Simulation summary

Calculations on the etch step (*O)3Sn(OH) + HF(g) + H2O(g) → (*O)3SnF + H2O(g) + H2O(g) (HF replacing OH, with H2O as the proton's relay; Sn in place of the reacting Si atom) on α-cristobalite SiO2(101) surface with 4.9 single silanols/nm² (1.63 nm² slab model) with r²SCAN+rVV10 yield a ZPE contribution to the overall reaction energy (reactants and products both separated) of 0.00 eV. With r²SCAN+rVV10, we obtain for the etch step F2(g) → F (on a further Si and a further Si) + F (on the site's own Si), with the surface's Si-Si parted (the first reaction of F2 near the Si-Si back bond of (*Si)2SiF2; once the site has reacted with 1 HF) on Si(100)-(2×1), with one H on each dimer atom (1.18 nm² cell) a zero-point energy correction to the reaction energy, from separated reactants to product of 0.05 eV. With r²SCAN+rVV10, we obtain for the reaction Si2H5* → SiH2* + SiH3* (decomposition of an adsorbed fragment; the group's SiH3 moves to a surface Ge atom that is three or more bonds from its site, and its Si atom bonds to a surface Ge atom that is two bonds from its site) at the two atoms of one dimer (Ge-Si2H5 and Ge-H) on otherwise clean Si(001)-2×1, with its top layer of Ge (2.36 nm² cell) (remark: a state with two lone dangling bonds may have a lower, spin-polarized form) a zero-point correction to ΔE_rxn of 0.02 eV. With r²SCAN+rVV10, we obtain for the reaction SiCl2(g) → SiCl2* (addition to dangling bonds; one Si atom bonds to the bare site) at a bare Si atom at a step's edge on 4H-SiC(000-1) with single-bilayer steps and hydrogen passivation everywhere but the reaction site (neighbouring Si capped by H, 2.62 nm² simulation cell) a zero-point energy correction to the reaction energy from the separated reactants to the product of 0.05 eV. Calculations on the etch step (*N)3Si(NH2) + H2O(g) → (*N)3Si(OH) + NH3(g) (H2O replacing NH2) on amorphous Si3N4 slab bearing 4.3 NH2 and 4.3 NH per square nanometer of surface (initial d(Si-N) = 1.73, 1.73, 1.79, 1.79 Å at the reacting Si, 1.73 Å bond broken, cell area 1.16 nm²) with r²SCAN+rVV10 (remark: its edge-sharing tetrahedra may be unusually reactive; one patch of a glass that a learned potential made; one site of one small amorphous model; the surface is metastable, as it has a lower form) yield a ZPE contribution to the overall reaction energy (reactants and products both separated) of 0.01 eV. With r²SCAN+rVV10, we obtain for the etch step HCl(g) → Cl (on 1 Ga) + H (on 1 O) (HCl splitting its H-Cl bond, starting over Zn and O) on amorphous InGaZnO4 surface with 6.9 OH nm⁻² (A = 1.16 nm² per surface cell) (remark: one patch of a glass that a learned potential made; the surface is metastable, as it has a lower form) a zero-point energy correction to the reaction energy, from separated reactants to product of 0.17 eV.